Computed values

formula	symmetry	theory	result
ThPd6Hg	P4/mmm, tetragonal	r2SCAN	Th 6d orbital occupancy per atom 2.7; band center ε_6d − E_F of occupied Th states -3.09 eV; Th 5f orbital occupancy per atom 0.7; band center ε_5f − E_F of occupied Th states -2.45 eV; Pd 4d orbital occupancy per atom 9.3; band center ε_4d − E_F of occupied Pd states -2.46 eV
CoMn(PO4)2	P1	r2SCAN+U	O 2p orbital occupancy per atom 5.1; band center ε_2p − E_VBM of occupied O states -3.92 eV